SnSi2 (space group I-4m2) (-2.25% biaxial strain in the (001) plane) was studied in DFT-PBEsol, where its average volume per atom equals 23.8 Å³/atom.
Within DFT (LDA), tin (space group P6$_3$/mmc, no. 194) is found to have a wavenumber of the lowest-lying optical phonon at the Brillouin zone centre (negative if imaginary) of 27.63 1/cm.
Fe$_2$OSe (space group P4/mmm, no. 123) was studied in DFT-HSE06 (remark: not the ground state), where its net magnetization equals 2.00 Bohr magnetons per atom.
Within LDA+U, ZrWO$_5$ (space group I4mm, no. 107) is found to have an electron effective mass of 0.42 m0.